- SrTiPt2Al [I-4m2]: GGA-PBEsol (remark: without LO-TO splitting) maximum zone-center phonon frequency (no LO-TO splitting) 309 1/cm
- trigonal Al2Ga2P3N [P3m1]: GGA-PBEsol (remark: without LO-TO splitting) maximum zone-center phonon frequency (no LO-TO splitting) 681 1/cm
- tetragonal K2RbNaOI2 [I4mm]: r²SCAN (remark: without LO-TO splitting) maximum zone-center phonon frequency (no LO-TO splitting) 353 1/cm
- Sc2GaN3 [C2/m]: GGA-PBEsol (remark: without LO-TO splitting) maximum zone-center phonon frequency (no LO-TO splitting) 681 1/cm